Formula	Space group	Case	Method	Remark	Bulk modulus B [GPa]
trigonal NaLiV2S4	#164	constrained to the NaLiTa2S4 lattice	r²SCAN	-	58
orthorhombic Sr2CaBi2	#36	-	r²SCAN	doubtful: it relaxed to a cell whose proportions differ from the given one's by over 8%	25
cubic ordered Mg0.25Zn0.75Te	#215	-	PET-OMat-S (machine-learned potential)	-	40
Pb3Sn2ZnTe6	C2/m	-	MACE-MPA-0 (machine-learned potential)	-	28
trigonal Hf2C	#164	constrained to the Ta2C lattice	PBEsol	-	254
WIrCo2	Cmcm	-	PET-OMat-S (machine-learned potential)	-	274
La4ZnAg2Ga	R-3m	-	SevenNet-l3i5 (machine-learned potential)	-	47
trigonal Ni2CuIn2	#156	-	MACE-MPA-0 (machine-learned potential)	-	99
rhombohedral Na3InCl6	#148	-	PET-OMAD-S+D3(BJ) (machine-learned potential)	-	26
tetragonal V5WFe4	#123	-	rVV10	-	210
hexagonal ScIn3C3	#194	-	PET-OMat-S (machine-learned potential)	-	106
cubic Ag3PSe4	#215	-	PBEsol	-	58